Compound & Space group & Case & Theory & Remark & Result \\
\hline
in-plane Al diffusion along the coincidence interface between Ir(111) and Si-terminated 3C-SiC(111) & - & domain-matched at 4:3 surface unit cells, 30° twist, SiC carrying strains of 1.9% and 1.9% & DFT (r2SCAN) & this method missed its lab check; an idealized interface & relative energy of substitutional Al, referenced to the most stable Al state there 0.00 eV; energy difference between the substitutional Al–vacancy pair on Ir sites and the most stable state of Al there 1.21 eV \\
bilayer of BiTeI (Te-Bi-I from the bottom) on BiTeI (I-Bi-Te from the bottom) sliding from AcB CaB to AcB AbC stacking & - & site order: bottom to top, uppercase = anion & r2SCAN+rVV10 & not checked against measurements & E$_{barrier}$/A for interlayer sliding 1.552 meV Å⁻²; interlayer shear strength 316 MPa; 2D elastic stiffness constant C$_{11}$ of the monolayer 31.5 N/m; 2D elastic stiffness constant C$_{12}$ of the monolayer 8.8 N/m \\
dissociation of adsorbed HfNF into adsorbed HfN and F on Hf/N-terminated HfN(100) & - & - & optB88-vdW//rev-vdW-DF2 & the same calculation in rev-vdW-DF2 missed its lab check & activation energy (E$_a$) relative to the adsorbed reactant state 1.10 eV \\
slab model of the tetragonal ZrO$_2$ (001) surface (P42/nmc, free-standing, 6 cation layers) & - & hkl in the 3.6 × 3.6 × 5.2 Å cell setting, 2 NH$_3$/26 Å² adsorbed on each face & r2SCAN on r2SCAN+rVV10 geometries & not checked against measurements; the bare film is only metastable; it may have no barrier to the lower form; only metastable & adsorption energy per NH$_3$ relative to the bare film (negative if favorable) -0.794 eV \\
a single Ag adatom on Cu(100) under 3% of biaxial tension & - & - & transition-state theory on RPBE with r2SCAN+rVV10's prefactor & not checked against measurements & adatom hop rate per path along the easy diffusion direction at 25 °C 1.2e+06 s⁻¹; adatom hop rate per path along the easy diffusion direction at 100 °C 2.3e+07 s⁻¹; adatom hop rate per path along the easy diffusion direction at 250 °C 6.4e+08 s⁻¹; adatom hop rate per path along the easy diffusion direction at 400 °C 4e+09 s⁻¹ \\
InP & - & $\mathrm{O_{P}}$-$\mathrm{V_{In}}$, charge -1, spin 1/2, about Cs symmetry, nucleus: P with 3 In at 2.55 Å, with the most spin & hybrid DFT (HSE06) & the isotropic part lacks core polarization & A$_{iso}$(³¹P) 283 MHz; ³¹P anisotropic hyperfine coupling constant b (A∥ = a + 2b) 238 MHz \\
Ru(acac)3(ads) → Ru(CH$_3$C(O)CHC(CH$_2$)O)(acac)2(ads) + H(ads) on NH-precovered Ru(10$\bar{1}$5) (5.9 NH/nm²) & - & 1.69 nm² cell, acac: acetylacetonate & RPBE//rev-vdW-DF2 & the layer rearranges into a higher form than its reference, and a lower one may exist; the search may have missed a lower arrangement of the layer; the reactant is unbound in this method, so this means little & activation energy (E$_a$) relative to the adsorbed reactant state 0.80 eV \\
gas-phase formation of RuO(OH)$_3$F and HF from RuO(OH)$_2$F$_2$ and H$_2$O by protonolysis & - & - & ωB97X-D3(BJ) & - & reaction entropy ΔS$_r$ (298 K, 1 bar) -8.2 J/(mol K); zero-point energy correction to the reaction enthalpy 1.4 kJ/mol \\
low-cristobalite SiO$_2$(101) (single-silanol coverage: 4.9 nm⁻²) & - & band of the antisymmetric C-H stretch of CH3 bonded to Al (4 modes per cell) at the reacting site after the step Hf-O-H* + AlMe3 → Hf-O-AlMe2* + CH4 (earlier: HfCl4 binds at O-H and loses Cl as HCl, then H2O replaces the grafted group's Cl with OH, releasing HCl (three times)), simulation cell of 1.6 nm² & rev-vdW-DF2 & not checked against measurements; the product may have lower forms & infrared band strength per cell for out-of-plane polarisation 16 km/mol \\
Zn-substituted RuAl(110) (one Al replaced in the terminating Al/Ru plane) & - & - & r2SCAN+rVV10 on rescaled rev-vdW-DF2 geometries & the same calculation in rev-vdW-DF2 missed its lab check on pure metals; the slab may have a lower magnetic state & substitution energy E$_{sub}$ (Zn on the Al site, elemental solid reference states) 1.29 eV; segregation energy relative to the equivalent site 4.2 Å below the surface (negative if this site is favored) -0.43 eV \\
nitrogen on the oxygen site near the interface of a-HfO$_2$ on a-InGa$_3$Zn$_2$O$_8$ & - & z = 2.3 Å into amorphous InGa$_3$Zn$_2$O$_8$, with z = 0 at interface 1 & DFT (r2SCAN) & one site in one model; the glass itself may hold the carrier; includes a wider rearrangement of the stack; the same calculation in HSE06 missed its lab check & Fermi level above the amorphous InGa$_3$Zn$_2$O$_8$ VBM at which charge states +1 and 0 have equal formation energy 1.21 eV; Fermi level above the amorphous InGa$_3$Zn$_2$O$_8$ VBM at which charge states 0 and -1 have equal formation energy 1.56 eV \\
H on IrSi(011) (b < a < c), Si-terminated and precovered with 8.9 Cl adatoms/nm² & - & A = 1.57 nm² & rev-vdW-DF2 & - & net QTAIM charge on the adsorbate -0.02 e; change in work function due to adsorption -0.02 eV; highest-frequency harmonic mode of the adsorbate 2135 cm^-1 \\
bare Co(0001) & - & surface Co atom (bonded to 9 Co, and to N of the adsorbate; 0.2 Å above the adsorbate-free surface's top heavy atom) beside reacted SiMe3(NHSiMe3) (split into C5H16NSi2 (on Co) and CH3 (on Co)), coverage 0.68 per nm² & r2SCAN ΔSCF on r2SCAN+rVV10 geometries & its lab check passed, but had no case like this; other products may be lower; about the mean of a spin-split line & Co 2p3/2 chemical shift referenced to the substrate's own Co 2p3/2 line -0.12 eV; Co 2p3/2 initial-state shift vs. the substrate line -0.10 eV; screening component of the substrate-referenced cobalt 2p3/2 binding-energy shift -0.02 eV \\
Si_Se in free-standing monolayer GaSe & - & - & r2SCAN+rVV10 & not checked against measurements & formation energy when neutral (from diamond-structure Si and solid Se) 3.07 eV \\
hexagonal La$_2$O$_3$ & P$\bar{3}$m1 & $\mathrm{Ge_{La}}$-$\mathrm{N_{O}}$, charge +1, spin 1/2, on the O site with 4 La at a mean 2.39 Å, about C1 symmetry, nucleus: La with 7 O at 2.34 to 2.88 Å and 1 N at 3.04 Å, 3.04 Å from the atom with the most spin & DD-PBE0 on HSE06 geometries & this charge is never the stable one & Voronoi spin population of the atom -0.004 electrons \\
TiI$_2$* → TiI* + I* on Si/Ti-terminated Ti$_5$Si$_3$(0001) & - & - & rev-vdW-DF2 & this method puts whole depositions too far uphill; the program warned about an electronic state & Δ$_r$E for separately adsorbed species -0.55 eV \\